[r²SCAN] amorphous InGaZnO4, In atom (with a share of the trapped electrons; neighbours O at 2.16, 2.18, 2.43 and 2.59 Å; nearest metal Ga at 2.75 Å; 1.73 Å from the defect) at an O vacancy holding one H (charge -1; as H on metal; the missing O was bonded to 1 In, 1 Ga and 1 Zn; nearest metals Ga at 1.4 Å, In at 1.7 Å, Zn at 2.2 Å, Zn at 3.3 Å and In at 3.5 Å) (remark: not checked against measurements; a learned potential made the glass; metals trap two of the electrons, and in HSE06 such forms are almost never as stable as charge +1; without the cell's charged background, about 0.2 eV higher per unit of positive charge; with the core hole its sign may differ): ΔE_B(In 1s, initial state) with respect to the pristine-film In average = 0.41 eV, initial-state contribution to the In 1s binding energy shift, referenced to the same atom with no defect present = 0.26 eV
[r2SCAN+rVV10] monolayer of NbOBr₂ isostructural with NbOI₂, at -2% strain along the halogen-bridged axis with the other axis held, uniform polarization reversal at fixed lattice, s is the path length over all atoms (remark: not checked against measurements): polar displacement of the metals along the metal-oxygen chain axis at s = 0.04 Å = 0.10 Å, polar displacement of the metals along the metal-oxygen chain axis at s = 0.09 Å = 0.08 Å, polar displacement of the metals along the metal-oxygen chain axis at s = 0.14 Å = 0.05 Å, polar displacement of the metals along the metal-oxygen chain axis at s = 0.2 Å = 0.01 Å, polar displacement of the metals along the metal-oxygen chain axis at s = 0.25 Å = 0.00 Å